First-principles data

CaTiGeO5 (C2/c)
functional: r2SCAN shifted to the HSE06 gap
n(589 nm) for E ⊥ bc: 1.97
refractive index nb at 589 nm: 1.98
refractive index n in the crystallographic c direction at λ = 589 nm: 2.15

double perovskite NaSm₂IrO₆
functional: r2SCAN shifted to the HSE06 gap
refractive index at 589 nm in a direction 58° from the a axis: 0.95
refractive index nb at 589 nm: 1.82
n (λ = 589 nm, E at 25° to c): 2.72

La₄O₃Br₄ (#25)
functional: r2SCAN shifted to the HSE06 gap
refractive index along the a axis at 589 nm: 2.26
refractive index nb at 589 nm: 1.47
refractive index n in the crystallographic c direction at λ = 589 nm: 1.62

Ga₃Te₃I (#62)
functional: r2SCAN+rVV10 shifted to the HSE06 gap
refractive index along the a axis at 589 nm: 3.09
refractive index nb at 589 nm: 3.15
refractive index n in the crystallographic c direction at λ = 589 nm: 3.05

AlSiS (#166)
functional: r2SCAN+rVV10 shifted to the HSE06 gap
ordinary index no at 589 nm (E ⊥ c): 2.91
refractive index n in the crystallographic c direction at λ = 589 nm: 2.82

FeIF3 (P21/c)
functional: r2SCAN+U shifted to the HSE06 gap
refractive index nb at 589 nm: 1.66
n (λ = 589 nm, E at 46° to c): 1.92
refractive index at 589 nm in a direction 10° from the a axis: 2.25

RbPmMo₂O₈ (#164)
functional: r2SCAN shifted to the HSE06 gap
ordinary index no at 589 nm (E ⊥ c): 1.79
refractive index n in the crystallographic c direction at λ = 589 nm: 1.84

Na2RhH5 (Pnma)
functional: r2SCAN shifted to the HSE06 gap
refractive index along the a axis at 589 nm: 2.11
refractive index nb at 589 nm: 2.12
refractive index n in the crystallographic c direction at λ = 589 nm: 2.05

NaAmO2(CO3) (P63/mmc)
functional: r2SCAN shifted to the HSE06 gap
ordinary index no at 589 nm (E ⊥ c): 1.90
refractive index n in the crystallographic c direction at λ = 589 nm: 2.01

C6H6ClN (P21/c)
functional: r2SCAN+rVV10 shifted to the HSE06 gap
refractive index nb at 589 nm: 1.72
n (λ = 589 nm, E at 22° to c): 1.73
refractive index at 589 nm in a direction 26° from the a axis: 1.87

KFe₂PdBr₈ (#8)
functional: r2SCAN+U+rVV10 shifted to the HSE06 gap
refractive index at 589 nm in a direction 6° from the a axis: 2.09
refractive index nb at 589 nm: 2.16
refractive index at 589 nm approximately along c*: 2.32

KBeH₃ (#14)
functional: r2SCAN shifted to the HSE06 gap
refractive index n in the crystallographic c direction at λ = 589 nm: 1.60
n(589 nm) for E ⊥ bc: 1.61
refractive index nb at 589 nm: 1.62

Ag₂GaSbSe₄ (#82)
functional: r2SCAN+rVV10 shifted to the HSE06 gap
ordinary index no at 589 nm (E ⊥ c): 3.05
refractive index n in the crystallographic c direction at λ = 589 nm: 3.31

Ag₃(AsO₄)₂ (#14)
functional: r2SCAN shifted to the HSE06 gap
n (λ = 589 nm, E at 22° to c): 4.07
refractive index at 589 nm in a direction 45° from the a axis: 3.54
refractive index nb at 589 nm: 3.48

ScSbO3 (C2/c)
functional: r2SCAN shifted to the HSE06 gap
refractive index nb at 589 nm: 2.16
n (λ = 589 nm, E at 46° to c): 2.25
refractive index at 589 nm in a direction 29° from the a axis: 2.27

Sr₄Ga(CN₂)N₃ (#14)
functional: r2SCAN shifted to the HSE06 gap
n (λ = 589 nm, E at 20° to c): 2.25
refractive index nb at 589 nm: 2.26
refractive index at 589 nm in a direction 12° from the a axis: 2.45

MgV₂O₄ (#1)
functional: r2SCAN+U shifted to the HSE06 gap
n (λ = 589 nm, E at 17° to c): 2.13
refractive index at 589 nm in a direction 59° from the a axis: 2.16
refractive index at 589 nm in a direction 33° from the b axis: 2.23

C12H7Br2N (P21)
functional: r2SCAN+rVV10 shifted to the HSE06 gap
refractive index along the a axis at 589 nm: 1.71
refractive index nb at 589 nm: 2.01
refractive index n in the crystallographic c direction at λ = 589 nm: 2.36

K2NiWO2(PO4)2 (P41212)
functional: r2SCAN+U shifted to the HSE06 gap
ordinary index no at 589 nm (E ⊥ c): 1.77
refractive index n in the crystallographic c direction at λ = 589 nm: 1.82

Mn(BF₄)F (#15)
functional: r2SCAN+U shifted to the HSE06 gap
refractive index nb at 589 nm: 1.38
n(589 nm) for E ⊥ bc: 1.38
refractive index n in the crystallographic c direction at λ = 589 nm: 1.40

Zr₂O(AsO₄)₂ (#12)
functional: r2SCAN shifted to the HSE06 gap
n (λ = 589 nm, E at 12° to c): 1.81
refractive index nb at 589 nm: 1.84
refractive index at 589 nm in a direction 30° from the a axis: 1.84

WF₅ (#15)
functional: r2SCAN+U+rVV10 shifted to the HSE06 gap
n (λ = 589 nm, E at 45° to c): 1.64
refractive index nb at 589 nm: 1.72
refractive index at 589 nm in a direction 28° from the a axis: 1.76

CoPO₄ (#33)
functional: r2SCAN+U shifted to the HSE06 gap
refractive index along the a axis at 589 nm: 1.85
refractive index nb at 589 nm: 1.80
refractive index n in the crystallographic c direction at λ = 589 nm: 1.72

CaAlSiN₃ (#4)
functional: r2SCAN shifted to the HSE06 gap
refractive index at 589 nm in a direction 3° from the a axis: 2.06
refractive index nb at 589 nm: 2.06
refractive index at 589 nm approximately along c*: 2.09